compound	system	theory	remark	energy of the transition state relative to the gas-phase reactant [eV]
the reaction Mo((CH3)3CN)2(N(CH3)2)2* → Mo(CH3C(CH2)(CH3)N)((CH3)3CN)(N(CH3)2)2* + H* on Mo(110) precovered with 4.6 CO per nm²	1.75 nm² cell	rev-vdW-DF2	this method missed its lab check on clean surfaces' barriers; any barrier to entering the layer is left out	-4.00
reaction Rh(MeCp)(chd)* → Rh(chd)* + (MeCp)* on Rh(211) precovered with 7.9 O per nm²	1.78 nm² cell, chd: 1,3-cyclohexadiene	optB88-vdW//rev-vdW-DF2	the same calculation in rev-vdW-DF2 missed its lab check on clean surfaces' barriers; the layer rearranges into a higher form than its reference, and a lower one may exist	-1.06
dissociation of adsorbed RuOF4 into adsorbed RuF4 and O on Zn-precovered Ru(0001) (15.7 Zn atoms per nm²)	1.02 nm² cell	RPBE//rev-vdW-DF2	the barrier may be far too high, as the path may not begin at the reactant's lowest pose	-0.70